Simulation summary

When BaSrRhCu (R3m) is calculated with r²SCAN+rVV10, the formation energy is -0.2 eV atom⁻¹.
We ran DFT (r2SCAN) on Ga3 Ru2 Y1 (Cmcm, orthorhombic) and found that its formation energy is -0.5 eV atom⁻¹.
We ran r²SCAN+rVV10 on Bi2 P1 Y3 (P-3m1, trigonal) and found that its formation energy is -1.3 eV atom⁻¹.
We ran DFT (r2SCAN) on Ca2 Mg1 P3 Pt7 (I-4m2, tetragonal) and found that its formation energy is -1.0 eV atom⁻¹.
When Ba2 N1 O3 Pa1 (Immm, orthorhombic) is calculated with DFT (r2SCAN), the formation energy is -2.9 eV atom⁻¹.
We ran DFT (r2SCAN) on ZrMn4P2 (P42/mnm) and found that its formation energy is -0.7 eV atom⁻¹.
We ran DFT (r2SCAN) on huntite CaMg3(CO3)4 and found that its formation energy is -2.3 eV atom⁻¹. In the lab, it shows a formation enthalpy of -4548 kJ/mol (huntite, 298 K).
We ran r²SCAN+U on F12 Sr1 Tl2 V3 (C2/m, monoclinic) and found that its formation energy is -3.1 eV atom⁻¹.
We ran DFT (r2SCAN) on Ca1 Co1 N1 (P4/mmm, tetragonal) and found that its formation energy is -0.7 eV atom⁻¹.
When F5 Gd3 O1 S1 (Pm, monoclinic) is calculated with DFT (r2SCAN), the formation energy is -4.0 eV atom⁻¹.
When Sc2(TeO3)3 (Pnma) is calculated with DFT (r2SCAN), the formation energy is -2.1 eV atom⁻¹.
When Bi1 C2 Sb1 Ti4 (P-6m2, hexagonal) is calculated with DFT (r2SCAN), the formation energy is -0.7 eV atom⁻¹.
We ran DFT (r2SCAN) on Pu1 Se1 (R-3m, rhombohedral) and found that its formation energy is -1.9 eV atom⁻¹.
When Fe1 O6 Pm3 (Cmc2_1, orthorhombic) is calculated with r²SCAN+U, the formation energy is -3.3 eV atom⁻¹.
We ran r²SCAN+rVV10 on CsPb2InCl8 (P-1) and found that its formation energy is -1.6 eV atom⁻¹.
When Ag3ClF5 (C2/m) is calculated with DFT (r2SCAN), the formation energy is -1.2 eV atom⁻¹.
We ran DFT (r2SCAN) on Al4 Ca2 Cu3 Ga1 (P-4m2, tetragonal) and found that its formation energy is -0.3 eV atom⁻¹.
When Ag1 Ga1 (P-6m2, hexagonal) is calculated with DFT (r2SCAN), the formation energy is 0.0 eV atom⁻¹.
We ran DFT (r2SCAN) on Nd3 O10 Os2 (C2/m, monoclinic) and found that its formation energy is -2.5 eV atom⁻¹.
When Cu3GeSeS3 (Cm) is calculated with DFT (r2SCAN), the formation energy is -0.4 eV atom⁻¹.
When Al12 Mg16 S1 (R3m, rhombohedral) is calculated with DFT (r2SCAN), the formation energy is 0.0 eV atom⁻¹.
We ran DFT (r2SCAN) on Ni1 Sc3 Zn2 (P4/mmm, tetragonal) and found that its formation energy is -0.4 eV atom⁻¹.
We ran DFT (r2SCAN) on H6 Li4 Rh1 (R-3c, rhombohedral) and found that its formation energy is -0.4 eV atom⁻¹.
When Cu1 Ru3 Y2 (R-3m, rhombohedral) is calculated with DFT (r2SCAN), the formation energy is -0.3 eV atom⁻¹.